Simulation summary

1. diamond cubic elemental silicon, Ge_Si-Au_Si, charge 0, spin 3/2, about C3v symmetry, nucleus: Si with 3 Si at 2.35 Å and 1 Ge at 2.38 Å, 3.96 Å from the atom with the most spin, mean of 3 alike: r²SCAN on HSE06 geometries (remark: the ground state is unsure; the isotropic part lacks core polarization) isotropic hyperfine constant a(²⁹Si) -4.88 MHz, A_dip(²⁹Si) (A∥ = A_iso + 2A_dip) -1.49 MHz
2. 4H-carborundum (P63mc, hexagonal), F_C-C_Si, 4H polytype, charge 0, spin 1/2, on the hexagonal site of Si and the quasi-cubic site of C, about Cs symmetry, nucleus: Si with 4 C at 1.88 to 1.90 Å, 2.64 Å from the atom with the most spin, mean of 2 alike: DD-PBE0 on HSE06 geometries (remark: the isotropic part lacks core polarization) isotropic hyperfine constant a(²⁹Si) -59.4 MHz, A_dip(²⁹Si) (A∥ = A_iso + 2A_dip) -3.28 MHz
3. zinc-blende SiGe, H_i-Ga_Si, an ordered alloy, charge -1, spin 1/2, about Cs symmetry, nucleus: Si with 1 H at 1.58 Å and 3 Ge at 2.37 Å, with the most spin: PBEsol on HSE06 geometries (remark: this charge is never the stable one; probably depends on the cell's size; the isotropic part lacks core polarization) isotropic hyperfine constant a(²⁹Si) -40.7 MHz, A_dip(²⁹Si) (A∥ = A_iso + 2A_dip) -12.2 MHz